Calculated properties

## TaZrSiBO8 (#119)
DFT-HSE06 results
calculated least direct gap: 5.13 eV

## Cu2Se (P21/c)
DFT-HSE06 results
calculated least direct gap: 1.06 eV
expt.: Cu2Se (fluorite, Fm-3m): band gap = 1.2 eV (300 K, direct, uncertain)